DFT results

Crystal; Symmetry; Method; Atomic volume [A^3/atom]
SrCoCu2O4; P4/mmm; DFT-PBEsol; 12.9
CoIrNb2Si4Zr2; No. 21; BEEF-vdW; 16.4